DFT results

[r²SCAN+rVV10] NaSrGdCl6 (#143): energy change on hydrolysis to give HCl = -0.05 eV per H₂O